Simulation summary

1. orthorhombic Zr<sub>4</sub>Co<sub>5</sub>RhNi<sub>6</sub> (space group Fmmm): PET-OMat-S (machine-learned potential) modulus of rigidity (Hill average) 83.16 GPa, E<sub>Hill</sub> 213.6 GPa, highest phonon frequency at q = 0 for the cell used in the calculation 248.3 cm⁻¹, energy relative to the composition-weighted average of Zr<sub>2</sub>Rh<sub>3</sub>Ni<sub>3</sub> and Zr<sub>2</sub>Co<sub>3</sub>Ni<sub>3</sub> in their Pmmm forms 2.889 meV atom⁻¹, VRH Poisson's ratio 0.284, longitudinal wave velocity of the polycrystalline aggregate 5.623 km/s
2. FrKAu4P2 (space group I-4m2), Cd substituting for Au, 1 in 16: DFT-PBEsol energy of substitution 1.1 eV
3. Zn2ZrF8 (space group C2/m), (001) surface, 4.3 Å film: DFT-PBEsol EA 3.5 eV
4. orthorhombic Mg<sub>2</sub>Zn<sub>3</sub>Ga<sub>4</sub> (space group Fmmm), (110) slab, 4.4 Å film: DFT-r2SCAN nearest-neighbor distance averaged over all atoms 2.677 angstrom, minimum atomic pair distance r<sub>min</sub> 2.467 angstrom
5. tetragonal FeIn<sub>2</sub>Se<sub>4</sub> (space group I-42m), (101) slab, 5.1 Å film: DFT-PBEsol magnetic moment 0.6 μB/atom
6. monoclinic FeCo<sub>4</sub>Ni<sub>8</sub> (space group C2/m), (001) slab, 10.1 Å film: DFT-PBEsol nearest-neighbor distance averaged over all atoms 2.391 angstrom, z<sub>max</sub> − z<sub>min</sub> of the slab's atomic positions 9.032 angstrom, minimum atomic pair distance r<sub>min</sub> 2.339 angstrom
7. hexagonal Co<sub>2</sub>Al<sub>5</sub> (space group P6<sub>3</sub>/mmc): AM05 electronic density of states near the Fermi level (within about 0.4 eV) 0.287 states/eV per atom
8. cubic IrPtGe (space group F-43m), Pd substitutional on Pt, 1 in 8: DFT-r2SCAN electronic density of states near the Fermi level (within about 0.4 eV) 0.331 states/eV per atom
9. monoclinic SnPt<sub>11</sub>Al<sub>4</sub> (space group Pm), far pair: SOGGA electronic density of states near the Fermi level (within about 0.4 eV) 0.250 states/eV per atom
10. orthorhombic CsPdCl<sub>3</sub> (space group Ibam), Ga substitutional on Pd, 1 in 8: DFT-PBEsol total magnetization of the cell 0.993 μB, maximum local spin moment 0.259 μB
11. CdZn5O6 (space group Cm), neutral Zn vacancy (site 2 of 5), 24-atom cell: r2SCAN+rVV10 total magnetization of the cell 1.961 μB, maximum local spin moment 0.366 μB
12. monoclinic MgCoZn<sub>12</sub> (space group C2/m), (110) slab, 11.7 Å film: DFT-HSE06 (remark: doubtful: it includes the strain energy of another functional's geometry) surface energy σ 1.1 J m-2
13. L12 MnNi3 (space group Pm-3m), V substituting for Ni, 1 in 24: DFT-r2SCAN (remark: doubtful) electronic density of states near the Fermi level (within about 0.4 eV) 0.639 states/eV per atom, spin polarization near E<sub>F</sub> -29.55 %, total magnetization of the cell 41.09 μB, maximum local spin moment 3.618 μB
14. hexagonal ScPt<sub>2</sub>Zn<sub>3</sub> (space group P6/mmm), Ta substitutional on Sc, 1 in 6: DFT-HSE06 (remark: doubtful: it includes the strain energy of another functional's geometry) energy of substitution 2.0 eV
15. monoclinic ordered Sc<sub>0.5</sub>Ga<sub>0.25</sub>Al<sub>0.25</sub>N (space group Pm), Cd substitutional on Ga, 1 in 4: DFT-HSE06 theoretical largest energy gap near the Fermi level 2.320 eV, theoretical electronic gap between occupied and empty levels 1.187 eV, total magnetization of the cell 1 μB, maximum local spin moment 0.551 μB
16. cubic ZrV<sub>2</sub>O<sub>7</sub> (space group Pa-3), Ru substitutional on vanadium, 1 in 8: r2SCAN+rVV10 total magnetization of the cell 1 μB, maximum local spin moment 0.471 μB